Crystal & System & Theory & Remark & Result \\
\hline
EtSH adsorbed on amorphous SiO2 with 2.1 OSiMe3 and 2.1 OH per nm² & coverage 0.69 per nm², intact & r2SCAN+rVV10 & distant slab atoms move, so it may depend on the cell's size; one small patch, and a learned potential made the glass; the surface is metastable, as it has a lower form & net Bader charge on the adsorbate 0.05 e; vacuum level shift on adsorption -0.11 eV \\
one additional O atom incorporated in an amorphous Ru70Ta30 matrix & in one cell, at the highest saddle of the easiest endless path, with nearby atoms Ta 2.00, Ru 2.03, Ru 2.07, Ta 2.55 Å away & r²SCAN & a learned potential made the glass & Bader charge of O -1.14 e; rough partial volume of O 7.5 Å³; largest displacement of a host atom (one of Ta) 0.35 Å \\
cubic diamond (C) & point defect Cd_C & DD-RSH-CAM & a charge may not be stable & highest stable charge 2 e \\
Si(100)-(2×1) surface with every dimer terminated by one H per atom, loaded with 5.1 HCl/nm² & removal of one surface atom as SiCl3(g), cell area 1.18 nm² & RPBE//r2SCAN+rVV10 & not checked against measurements; a rebuilt layer, which a real surface needn't reach; an upper bound & removal energy (at the easiest site found, with any ligands taken from the surface) 2.26 eV \\